Simulation summary

We ran PET-MAD-S 1.6 (machine-learned potential) on Cu2Ag3 in P4mm and found that its volume is 15.0 Å³/atom.